First-principles data

Mg5Al9 (No. 166), Si_Al (site 1 of 3), sublattice concentration 1/36 | r²SCAN+SOC (remark: doubtful: it includes the strain energy of another functional's geometry) | substitution energy: 0.4 eV
2H-NbSe2, Ga_Nb, sublattice concentration 1/8 | HSE06 (remark: doubtful: it includes the strain energy of another functional's geometry) | substitution energy: 2.2 eV
MnCo2 (No. 227), Fe_Mn, sublattice concentration 1/8 | PET-OMat-S (machine-learned potential) | substitution energy: 0.2 eV
antiferrodistortive SrTiO3, Zr_Sr, sublattice concentration 1/8 | PBEsol (remark: doubtful) | substitution energy: 2.0 eV
HfZr5P6 (C2/m), Ta substituting for Zr (site 3 of 3), 1 in 15 | HSE06 | substitution energy: 2.1 eV
WVS4 (No. 164), Sc_V, sublattice concentration 1/6 | PBEsol (remark: doubtful: it includes the strain energy of another functional's geometry) | substitution energy: -0.1 eV
Ca2Ta2O7 (C2/m), Hf substituting for Ta, 1 in 6 | r²SCAN+rVV10 | substitution energy: 1.9 eV
RbKPdBr4 (No. 47), Ba_Rb, sublattice concentration 1/8 | r2SCAN | substitution energy: -2.1 eV
Ga8P2As5Sb (No. 6), Al_Ga (site 5 of 8), sublattice concentration 1/16 | LDA (remark: doubtful: it includes the strain energy of another functional's geometry) | substitution energy: -0.3 eV
hexagonal ZnTe (No. 186), Ta_Zn, sublattice concentration 1/18 | PBEsol | substitution energy: 3.7 eV
LaPdAl11 (No. 12), Ni_Pd, sublattice concentration 1/4 | HSE06 (remark: doubtful: it includes the strain energy of another functional's geometry) | substitution energy: 0.9 eV
TiZrCN (No. 160), Se_N, sublattice concentration 1/7 | TM (remark: doubtful: it includes the strain energy of another functional's geometry) | substitution energy: 3.4 eV
La5Ru3Ga2 (I213), Pb substituting for Ga, 1 in 8 | r²SCAN+SOC (remark: doubtful: it includes the strain energy of another functional's geometry) | substitution energy: 0.3 eV
Au10Zn2Bi (No. 2), Al_Zn (site 1 of 2), sublattice concentration 1/4 | mBEEF (remark: doubtful: it includes the strain energy of another functional's geometry) | substitution energy: -1.0 eV
Ag3PS4 (Pmn21), V substituting for P, 1 in 4 | HSE06 | substitution energy: -1.5 eV
SrCaAuN (No. 11), Mg_Ca, sublattice concentration 1/8 | WC (remark: doubtful: it includes the strain energy of another functional's geometry) | substitution energy: 0.6 eV